Task: estimate the r2SCAN on HSE06 geometries result for C on O's site next to Mg on Hf's site in monoclinic HfO2 (space group P21/c) (charge 0, spin 1, on the O site with 3 Hf at a mean 2.08 Å, about C1 symmetry, nucleus: Mg with 6 O at 1.99 to 2.31 Å and 1 C at 2.36 Å, part of the defect, 2.36 Å from the atom with the most spin) (remark: the ground state is unsure).
Answer: Voronoi atomic spin population ρ 0.024 electrons

Q: What does DFT-HSE06 give for the Ga<sub>Si</sub>–Pt<sub>Si</sub> complex in diamond cubic Si (charge 0, spin 1/2, about Cs symmetry, nucleus: Pt with 3 Si at 2.33 to 2.35 Å and 1 Ga at 2.50 Å, part of the defect and with the most spin)?
A: The Voronoi atomic spin population ρ is 0.214 electrons, the s-projected spin magnetization within the atom's PAW sphere is -0.002 electrons, the N<sub>p</sub>↑ − N<sub>p</sub>↓ in the atom's PAW sphere is 0.027 electrons and the d-orbital spin population in the atom's PAW sphere is 0.065 electrons.

Q: What does r2SCAN on HSE06 geometries give for Mo<sub>Al</sub> in wurtzite AlN (charge 0, spin 1/2, about Cs symmetry, nucleus: N with 3 Al at 1.87 to 1.89 Å and 1 Mo at 1.98 Å, 1.98 Å from the atom with the most spin, mean of 2 alike) (remark: the ground state is unsure)?
A: The Voronoi atomic spin population ρ is 0.063 electrons.

Task: estimate the DD-PBE0 on HSE06 geometries result for the F<sub>C</sub>–Mg<sub>Si</sub> complex in 4H-SiC (4H polytype, charge 0, spin 1/2, on the hexagonal site of C and the quasi-cubic site of Si, about C1 symmetry, nucleus: Si with 4 C at 1.87 to 1.89 Å, 2.92 Å from the atom with the most spin) (remark: this charge is never the stable one).
Answer: Voronoi atomic spin population ρ 0.023 electrons